{"compound": "3C-silicon carbide", "space_group": "F-43m", "system": "O atom occupying a C lattice site, charge +2", "method": "PBEsol (partly with r2SCAN force constants) + T-matrix", "remark": "not checked against measurements; the defect's scattering is probably a little low; a charged defect's resonance can depend on the cell's size", "lowest resonant phonon-scattering frequency (sharp or broad, from the scattering phase shifts) [THz]": 6.4}
{"compound": "2H-MoTe2 (P63/mmc) with Nb on 4.17% of the Mo sites (5.4×10²⁰ cm⁻³)", "system": "bulk layered crystal, periodic array of neutral dopants, at the undoped r2SCAN+rVV10 lattice, no spin-orbit coupling", "method": "LAK on r2SCAN+rVV10 geometries", "remark": "the same calculation in HSE06 missed its lab check", "theoretical change in the band gap on doping (between the host-like band edges) [eV]": -0.025}
{"compound": "amorphous multicomponent oxide with In, Ga and Zn cations in a mole ratio of 4:1:1", "system": "O atom (bonded to 3 In and 1 Zn; 3.33 Å from the defect) at an O vacancy (charge 0; the missing O was bonded to 2 In and 1 Ga; nearest metals Ga at 1.6 Å, In at 1.8 Å, In at 2.5 Å, In at 3.3 Å and In at 3.5 Å)", "method": "DFT-r2SCAN", "remark": "not checked against measurements; a learned potential made the glass; with the core hole its sign may differ", "initial-state O 1s binding-energy shift (relative to its element's mean in the defect-free film) [eV]": -0.08, "initial-state O 1s binding-energy shift (relative to the same atom without the defect) [eV]": -0.24}
{"compound": "Au/Cu(111) (single adatom, 3% biaxial compression)", "method": "transition-state theory on PBEsol with r2SCAN+rVV10's prefactor", "remark": "not checked against measurements; only a scale, as the barrier is under 3 kT", "rate per path of hopping in the easiest direction (25 °C) [s⁻¹]": 2.3e+11, "rate per path of hopping in the easiest direction (100 °C) [s⁻¹]": 3.2e+11, "rate per path of hopping in the easiest direction (250 °C) [s⁻¹]": 4.5e+11, "rate per path of hopping in the easiest direction (400 °C) [s⁻¹]": 5.5e+11}
{"compound": "OH-terminated amorphous HfO2 (6.7 OH nm⁻²)", "system": "C atom (in C2H6ClSi; bonded to 3 H and Si; one of 2 alike) of reacted SiMe2Cl2 (split into C2H6ClSi (on O) and Cl (on Hf)), coverage 0.84 per nm²", "method": "r2SCAN+rVV10", "remark": "one small patch, and a learned potential made the glass; other products may be lower", "bond length C-H [Å]": 1.09, "bond length C-Si [Å]": 1.85, "height above the adsorbate-free surface's top heavy atom [Å]": 2.2}
{"compound": "(2×1)-reconstructed Si0.5Ge0.5(100) surface with every dimer atom capped by a single H", "system": "recoil ejection of H from the surface, kick along the outward normal to the H atom, which has 1 H-Si bond to the surface and lies 0.08 Å below the highest atom, 1.22 nm² cell at 0 K", "method": "DFT-r2SCAN", "length of its H-Si bond to the surface (before the kick) [Å]": 1.49, "Bader charge of the kicked H (before the kick) [e]": -0.61}
{"compound": "C on N's site with added H near the interface of Al2O3 on GaN(0001)", "system": "1.5 Å into the GaN from interface 1, the Ga face, (0001), of GaN against Al2O3", "method": "HISS", "remark": "one site in one model; includes a wider rearrangement of the stack; its depth differs with its charge; the same calculation in HSE06 missed its lab check", "transition level above valence band of GaN (+4/0) [eV]": 0.91}
{"compound": "the aqueous cleavage of the Sn-N bond of Sn(OH)3-NHSn(OH)3 (a cluster model of the oxidised surface of a nitride of Sn) by HF with H3O⁺", "system": "3 further explicit waters, etchant at 1 mol/L, its parts already together, a path on which the metal first binds the new group", "method": "B3LYP-D4/C-PCM", "remark": "this method missed its lab check; the metal has fewer neighbors than in many solids, so may react far more easily than its film; the metal may hold too few waters; ωB97M-V's barriers on metals are below measured ones; forms with a further bridge, which can be much lower, were left out", "Gibbs energy rise at 25 °C (between the two points that set ωB97M-V's barrier) [kJ/mol]": 80.9}